Calculated properties

Within DFT-r2SCAN, interstitial H near the interface of SiO2 on Si0.5Ge0.5(001) strained to Si (8.4 Å from interface 1 on the Si0.5Ge0.5 side, q = +1: bonded to 1 Ge and 1 Si, q = -1: bonded to 1 Si) (remark: one site in one model; the same calculation in HSE06 missed its lab check) is found to have a transition level above valence band of Si0.5Ge0.5 (+1/-1) of 0.04 eV.